DFT results

## hydrogen-passivated silicon (110) surface outside the reaction site, reaction SiH3* + H* → SiH2* + H2(g) (elimination from an adsorbed fragment; the group's H leaves with the other site's H) at two bonded surface atoms (Si-SiH3 and Si-H), 1.25 nm² surface cell
rev-vdW-DF2//r2SCAN+rVV10 results
remark: not checked against measurements; the path's product lies well above the lowest
reaction energy to the separated products: 2.23 eV
reaction energy to the adsorbed products, before desorption: 2.16 eV
desorption energy of the gaseous product: 0.07 eV

## clean (0001) facet of Ru, reaction Hf(NMe2)4 → C8H23HfN4* + H* (by C-H scission; Hf(NMe2)4 = tetrakis(dimethylamido)hafnium) at a full inhibitor layer of ethanethiol (bound by EtSH → C2H5S* + ½ H2; 6.3 per nm²), less one molecule per cell,, 1.57 nm² supercell
optB88-vdW//r2SCAN+rVV10 results
remark: not checked against measurements; a product has no bond to the surface, and might desorb
energy change of reaction from isolated reactants to adsorbed products: 0.34 eV

## clean (110) facet of Mo, reaction MoO2Cl2 → MoO2Cl* + Cl* at a full inhibitor layer of butanal (bound by butanal → C4H7O* + ½ H2; 5.9 per nm²), less one molecule per cell,, 1.54 nm² supercell
r2SCAN+rVV10 results
remark: not checked against measurements
energy change of reaction from isolated reactants to adsorbed products: -1.23 eV

## *SiH₂N(C(CH₃)(NCH₃))(CH₃) → *Me-amd + *SiH₂ on NiSi(111) (Ni/Si-term.), Me-amd: N,N'-dimethylacetamidinate
optB88-vdW//rev-vdW-DF2 results
remark: not checked against measurements
surface reaction energy ΔE, each adsorbate in its own cell: -0.11 eV

## elementary step *SiN(CH₃)₂ → *N(CH₃)₂ + *Si on the Co/Si-terminated (100) facet of CoSi
RPBE//rev-vdW-DF2 results
remark: not checked against measurements
surface reaction energy ΔE, each adsorbate in its own cell: -0.22 eV

## CH₃(ads) → CH₂(ads) + H(ads) on Si-terminated CoSi₂(111)
optB88-vdW//rev-vdW-DF2 results
remark: not checked against measurements
surface reaction energy ΔE, each adsorbate in its own cell: 0.40 eV

## surface reaction CO₂_ads → CO_ads + O_ads on single-crystal Ir(211)
optB88-vdW//rev-vdW-DF2 results
remark: not checked against measurements
surface reaction energy ΔE, each adsorbate in its own cell: -1.28 eV

## surface reaction CH₃CH₂CH₂_ads → CH₃CHCH₂_ads + H_ads on single-crystal Cu(111)
rev-vdW-DF2 results
remark: not checked against measurements
surface reaction energy ΔE, each adsorbate in its own cell: 0.02 eV

## *SiCl₃CH₃ → *CH₃ + *SiCl₃ on the Si-terminated (110) facet of Mo₃Si
rev-vdW-DF2 results
remark: not checked against measurements
surface reaction energy ΔE, each adsorbate in its own cell: -0.70 eV

## the reaction CH3NH2* → CH2NH2* + H* on W(110)
optB88-vdW//rev-vdW-DF2 results
remark: not checked against measurements
surface reaction energy ΔE, each adsorbate in its own cell: -0.49 eV

## the reaction Hf(NH2)Cl* → Hf(NH2)* + Cl* on Hf/N-terminated HfN(100)
optB88-vdW//rev-vdW-DF2 results
remark: this method puts whole depositions too far uphill; the program warned about an electronic state
surface reaction energy ΔE, each adsorbate in its own cell: 0.98 eV

## bare Co(0001), reaction MoCl5 → MoCl4* + Cl* at a full inhibitor layer of aniline (bound by aniline → C6H6N* + ½ H2; 2.0 per nm²), less one molecule per cell,, 1.47 nm² cell
r2SCAN+rVV10 results
remark: not checked against measurements
energy change of reaction from isolated reactants to adsorbed products: -5.22 eV

## non-crystalline Si₃N₄ with 4.3 surface NH₂ and 4.3 surface NH per square nanometer, reaction C7H5O2* + H* → PhCOOH at a full inhibitor layer of benzoic acid (bound by PhCOOH + NH2* → C7H5O2* + NH3; 4.3 per nm²), 1.16 nm² supercell
ωB97M-V//r2SCAN+rVV10 results
remark: r2SCAN+rVV10 missed its lab check on layers' densities and losses; its edge-sharing tetrahedra may be unusually reactive; one patch of a glass that a learned potential made; other bonds change too; the slab has a lower form
ΔE_rxn (adsorbed products): 2.61 eV
reaction energy to the separated products: 3.85 eV
desorption energy of the gaseous by-product: 1.23 eV

## hydrogen-passivated germanium (110) surface outside the reaction site, reaction Br* + H* → HBr(g) (recombinative desorption) at two bonded surface atoms (Ge-Br and Sn-H), 1.36 nm² surface cell
HSE06-D3(BJ)//r2SCAN+rVV10 with a CCSD(T) cluster correction results
remark: not checked against measurements
reaction energy to the separated products: 1.86 eV
reaction energy to the adsorbed products, before desorption: 1.55 eV
desorption energy of the gaseous product: 0.31 eV

## CHC(ads) → C2(ads) + H(ads) on Si-terminated TaSi₂(101̄2)
r2SCAN+rVV10//rev-vdW-DF2 results
remark: not checked against measurements
surface reaction energy ΔE, each adsorbate in its own cell: 0.90 eV

## AlHI(ads) → AlI(ads) + H(ads) on Al-terminated Al₃Ti(110)
optB88-vdW//rev-vdW-DF2 results
remark: this method puts whole depositions too far uphill
surface reaction energy ΔE, each adsorbate in its own cell: 0.10 eV

## CH₃CCHCCH₂(ads) → CH₂CCHCCH₂(ads) + H(ads) on NiAl(110) with mixed Al/Ni termination
rev-vdW-DF2 results
remark: not checked against measurements
surface reaction energy ΔE, each adsorbate in its own cell: 0.15 eV

## HfO₂ in non-crystalline form, reaction Hf-O + H2 → Hf-H + H-O of one molecule with one Hf-O bond, mean of representative bonds, n = 3
r2SCAN+rVV10 results
remark: this method missed its lab check on reaction energies; a learned potential made the glass; the search is unsure in glasses with a metal; at some sites the attacked bond doesn't fully break
reaction energy relative to the gas-phase molecule and the pristine glass (negative = exothermic): 1.87 eV

## BPSG with an atomic ratio B:P:Si = 3:2:14 (modeled as Si₂₈B₆P₄O₇₅), reaction Si-O + H2 → Si-H + H-O of one molecule with one Si-O bond, mean of representative bonds, n = 3
r2SCAN+rVV10 results
remark: this method missed its lab check on reaction energies; the glass is a bond-switching model
reaction energy relative to the gas-phase molecule and the pristine glass (negative = exothermic): 1.32 eV

## a-TiO₂ (4.1 OH/nm²), reaction HfCp(OMe)3 → Hf(C5H5)(OMe)2* + OMe* (HfCp(OMe)3 = (cyclopentadienyl)trimethoxohafnium), 1.46 nm² supercell
r2SCAN+rVV10 results
remark: not checked against measurements; one patch of a glass that a learned potential made
energy change of reaction from isolated reactants to adsorbed products: -1.84 eV

## the reaction CCHCHCC* → CHCHC* + C2* on Al/Sc-terminated Al3Sc(111)
RPBE//rev-vdW-DF2 results
remark: not checked against measurements; the surface itself rearranges
surface reaction energy ΔE, each adsorbate in its own cell: 0.28 eV

## SiBrCl₃(ads) → SiCl₃(ads) + Br(ads) on Si-terminated NbSi₂(101̄2)
RPBE//rev-vdW-DF2 results
remark: not checked against measurements
surface reaction energy ΔE, each adsorbate in its own cell: -0.74 eV

## elementary step CH₂CH* → C₂H₂* + H* on the Si-terminated (011) surface of MnP-type RhSi (axes b < a < c)
rev-vdW-DF2 results
remark: not checked against measurements
surface reaction energy ΔE, each adsorbate in its own cell: 0.05 eV

## SiBr_ads + H_ads -> HBr_ads + Si_ads on t-MoSi₂(112) (Si-terminated)
optB88-vdW//rev-vdW-DF2 results
remark: not checked against measurements; the surface itself rearranges
surface reaction energy ΔE, each adsorbate in its own cell: 1.23 eV

## otherwise adsorbate-free GaN(112̄0) surface, reaction H* + H* → H2(g) (recombinative desorption) at two bonded surface atoms (Ga-H and N-H), 1.14 nm² surface cell
RPBE//r2SCAN+rVV10 results
remark: not checked against measurements
reaction energy to the separated products: 0.87 eV
reaction energy to the adsorbed products, before desorption: 0.95 eV
desorption energy of the gaseous product: -0.08 eV

## methylated amorphous SiO₂ with 2.8 × 10¹⁴ Si-CH₃/cm² and 1.4 × 10¹⁴ OH/cm² (SiOCH model), reaction O-H* + Ru(EtCp)2 → O-Ru(EtCp)* + EtCpH (Ru(EtCp)2 = bis(ethylcyclopentadienyl)ruthenium) at a full inhibitor layer of bis(dimethylamino)dimethylsilane (bound by SiMe2(NMe2)2 + H* → SiC4H12N* + C2H7N; 0.7 per nm²), 1.45 nm² supercell
rev-vdW-DF2//r2SCAN+rVV10 results
remark: not checked against measurements; one patch of a glass that a learned potential made; the slab may have a lower form
energy change of reaction from isolated reactants to adsorbed products: 0.96 eV
reaction energy from the separated reactants to the separated products: 2.39 eV

## a-Al₂O₃ (7.2 OH/nm²), reaction O-H* + WCl5 → O-WCl4* + HCl at a full inhibitor layer of acetic acid (bound by AcOH + OH* → C2H3O2* + H2O; 5.4 per nm²), 1.11 nm² supercell
optB88-vdW//r2SCAN+rVV10 results
remark: not checked against measurements; a surface atom is drawn up, over an unknown barrier; one patch of a glass that a learned potential made; other bonds change too; the reference layer relaxed to a lower form; the slab has a lower form
reaction energy from the separated reactants to the separated products: 0.75 eV

## reaction Mo((CH3)3CN)2(N(CH3)2)(NH3)* → Mo((CH3)3CN)2(NH3)* + N(CH3)2* on Mo/N-terminated β-Mo2N(001)
r2SCAN+rVV10//rev-vdW-DF2 results
remark: this method puts whole depositions too far uphill; the program warned about an electronic state
surface reaction energy ΔE, each adsorbate in its own cell: 0.05 eV

## InGaZnO₄ in non-crystalline form, reaction Ga-O + H2 → Ga-H + H-O of one molecule with one Ga-O bond, at one 2.13 Å bond picked for a low transition state, with the attacked Ga bonded to 5 O, and the leaving O to 2 Zn, 1 In and 1 Ga at angles of 93°, 121° and 129° to the bond
r2SCAN on r2SCAN+rVV10 geometries results
remark: the same calculation in r2SCAN+rVV10 missed its lab check on reaction energies; a learned potential made the glass; the search is unsure in glasses with a metal; reducing the cations instead may be far more favourable
reaction energy relative to the gas-phase molecule and the pristine glass (negative = exothermic): 0.82 eV

## scission of surface-bound CCHCHCHCO into surface-bound CHCHCHC and CO on Rh(211)
optB88-vdW//rev-vdW-DF2 results
remark: not checked against measurements
surface reaction energy ΔE, each adsorbate in its own cell: -0.58 eV

## Si₂₂C₂₂O₃₃H₆₆ supercell representing low-k OSG (SiCOH) with one terminal methyl per Si, reaction Si-O + H2 → Si-H + H-O of one molecule with one Si-O bond, one site picked for a low-lying TS, d(Si–O) = 1.63 Å, ∠Si–O–Si = 132°, attacked Si bound to 3 O + 1 C, leaving O to 2 Si
PBE0-D3(BJ) on r2SCAN+rVV10 geometries results
remark: the same calculation in r2SCAN+rVV10 missed its lab check on reaction energies; the glass is a bond-switching model
reaction energy relative to the gas-phase molecule and the pristine glass (negative = exothermic): 1.16 eV

## reaction Ti(CH3)(Cp)* → Ti(Cp)* + CH3* on Si-terminated C49-TiSi2(021) (axes a < c < b)
r2SCAN+rVV10//rev-vdW-DF2 results
remark: this method puts whole depositions too far uphill
surface reaction energy ΔE, each adsorbate in its own cell: -1.30 eV